Simulation summary

[optB88-vdW on rev-vdW-DF2 geometries] pristine Ag(111), ordered monolayer of the thiol C4H10S (R-SH → RS* + ½ H2, R = butyl) (remark: this kind of calculation missed its lab check; without the metal adatoms that real thiolates bind): packing density with the lowest energy per molecule among 3.97, 4.63 and 5.56 = 3.97 molecules/nm²
[BEEF-vdW on rev-vdW-DF2 geometries] clean α-Al2O3(0001) surface, ordered monolayer of the alcohol C12H26O (R-OH → RO* + H*, R = dodecyl, H* on a surface anion) (remark: this kind of calculation missed its lab check): packing density with the lowest energy per molecule among 2.56, 3.41 and 5.11 = 2.56 molecules/nm²
[optB88-vdW on rev-vdW-DF2 geometries] bare Cu(111), ordered monolayer of the phosphonic acid C18H39O3P (R-PO(OH)2 → RPO3H* + ½ H2, R = octadecyl) (remark: this kind of calculation missed its lab check): packing density with the lowest energy per molecule among 3.64, 4.55 and 5.21 = 5.21 molecules/nm²
[BEEF-vdW on rev-vdW-DF2 geometries] bare Ta(110), ordered monolayer of the thiol C8H18S (R-SH → RS* + ½ H2, R = octyl) (remark: this kind of calculation missed its lab check): packing density with the lowest energy per molecule among 3.72, 4.35 and 5.21 = 3.72 molecules/nm²
[BEEF-vdW on rev-vdW-DF2 geometries] bare Au(111), ordered monolayer of the thiol C11H24S (R-SH → RS* + ½ H2, R = undecyl) (remark: this kind of calculation missed its lab check; without the metal adatoms that real thiolates bind; without the herringbone reconstruction): packing density with the lowest energy per molecule among 3.92, 4.58 and 5.49 = 4.58 molecules/nm²
[rev-vdW-DF2] (-111) face of bare monoclinic HfO2, ordered monolayer of the amine C8H19N (R-NH2 → RNH2*, R = octyl) (remark: this kind of calculation missed its lab check): preferred areal density based on per-molecule energy (2.29 versus 4.58) = 2.29 molecules/nm²
[r²SCAN+rVV10 on rev-vdW-DF2 geometries] bare Ru(0001), ordered monolayer of the carboxylic acid C3H6O2 (R-COOH → RCOO* + ½ H2, R = ethyl) (remark: this kind of calculation missed its lab check): packing density with the lowest energy per molecule among 3.97, 4.54 and 5.29 = 4.54 molecules/nm²
[BEEF-vdW on rev-vdW-DF2 geometries] pristine W(110), ordered monolayer of the carboxylic acid C7H6O2 (R-COOH → RCOO* + ½ H2, R = phenyl) (remark: this kind of calculation missed its lab check; at one density or more, a carboxylate has bent over, and binds through its carbon too): packing density with the lowest energy per molecule among 3.54, 4.04 and 4.72 = 4.04 molecules/nm²
[rev-vdW-DF2] bare TiN(100), ordered monolayer of the thiol C12H26S (R-SH → RS* + ½ H2, R = dodecyl) (remark: this kind of calculation missed its lab check): packing density with the lowest energy per molecule among 3.2, 3.74 and 4.48 = 4.48 molecules/nm²
[r²SCAN+rVV10 on rev-vdW-DF2 geometries] bare monoclinic WO3(001), ordered monolayer of the sulfonic acid C10H5F17O3S (R-SO3H → RSO3* + H*, R = 1H,1H,2H,2H-perfluorodecyl, H* on a surface anion) (remark: this kind of calculation missed its lab check; at one density or more, protons moved, so the layer isn't quite the equation's product): preferred areal density based on per-molecule energy (1.84 versus 3.69) = 3.69 molecules/nm²
[optB88-vdW on rev-vdW-DF2 geometries] bare monoclinic ZrO2(-111), ordered monolayer of the carboxylic acid C11H5F17O2 (R-COOH → RCOO* + H*, R = 1H,1H,2H,2H-perfluorodecyl, H* on a surface anion) (remark: this kind of calculation missed its lab check): preferred areal density based on per-molecule energy (2.25 versus 3.38) = 2.25 molecules/nm²
[optB88-vdW on rev-vdW-DF2 geometries] Si(111), with one H on each top Si atom, ordered monolayer of the alkene C14H28 (Si-H* + R-CH=CH2 → Si-CH2CH2R*, R = dodecyl) (remark: this kind of calculation missed its lab check): packing density with the lowest energy per molecule among 3.13, 3.91 and 5.21 = 3.91 molecules/nm²
[BEEF-vdW on rev-vdW-DF2 geometries] pristine Mo(110), ordered monolayer of the thiol C12H10S (R-SH → RS* + ½ H2, R = biphenyl-4-yl) (remark: this kind of calculation missed its lab check): packing density with the lowest energy per molecule among 3.58, 4.09 and 4.77 = 4.09 molecules/nm²
[rev-vdW-DF2] bare (101) surface of anatase TiO2, ordered monolayer of the alcohol C18H38O (R-OH → RO* + H*, R = octadecyl, H* on a surface anion) (remark: this kind of calculation missed its lab check; at one density or more, protons moved, so the layer isn't quite the equation's product): packing density with the lowest energy per molecule among 2.58, 3.45 and 5.17 = 5.17 molecules/nm²
[BEEF-vdW on rev-vdW-DF2 geometries] α-cristobalite SiO2(101) with 4.9 single silanols per nm², ordered monolayer of the silanetriol C12H25F3O3Si (O-H* + R-Si(OH)3 → O-Si(OH)2R* + H2O, R = 12,12,12-trifluorododecyl) (remark: this kind of calculation missed its lab check; the silanes aren't cross-linked): preferred areal density based on per-molecule energy (2.45 versus 4.9) = 2.45 molecules/nm²
[rev-vdW-DF2] pristine Pt(111), ordered monolayer of the thiol C11H24S (R-SH → RS* + ½ H2, R = undecyl) (remark: this kind of calculation missed its lab check): packing density with the lowest energy per molecule among 3.75, 4.28 and 5 = 3.75 molecules/nm²
[optB88-vdW on rev-vdW-DF2 geometries] bare rutile SnO2(110), ordered monolayer of the thiol C18H38S (R-SH → RS* + H*, R = octadecyl, H* on a surface anion) (remark: this kind of calculation missed its lab check; sensitive to the slab's thickness; at one density or more, the slab's gap closes, so charge may pass between its sides): packing density with the lowest energy per molecule among 2.33, 3.11 and 4.66 = 2.33 molecules/nm²
[r²SCAN+rVV10 on rev-vdW-DF2 geometries] bare Cu2O(111), ordered monolayer of the carboxylic acid C12H24O3 (R-COOH → RCOO* + H*, R = 11-hydroxyundecyl, H* on a surface anion) (remark: this kind of calculation missed its lab check; a non-stoichiometric surface may be more stable; at one density or more, not every molecule is bonded to the surface; at one density or more, protons moved, so the layer isn't quite the equation's product; at one density or more, includes a rearrangement of the surface): preferred areal density based on per-molecule energy (3.23 versus 4.84) = 3.23 molecules/nm²